compound; symmetry; case; functional; remark; result
monoclinic HfO2; P21/c; vacancy of Hf, net spin 0 μB at charge 0 and 1 μB at charge -1; HISS; "a lower electronic state was found; the carrier changes its orbital on the way; one vibration describes it poorly; such barriers missed their lab check, and real ones can be far lower"; Marcus barrier for conduction-band electron capture by the 0 charge state 0.01 eV
c-Si; -; nitrogen substitutional (NSi), total spin moment of 0 μB in the +1 charge state and 1 μB in the 0 charge state; DD-r2SCAN; "other motions may carry the capture; the carrier changes its orbital on the way; such barriers missed their lab check, and real ones can be far lower"; Marcus barrier for conduction-band electron capture by the +1 charge state 0.13 eV